DFT results

## DyAlO3 (Pnma), ion: Cu, by: interstitial, directions: 1
a search for hops corrected in HSE06 (with a learned potential, which alone relaxed some or all structures) results
migration barrier for interstitial Cu along the easiest path, by HSE06: 0.57 eV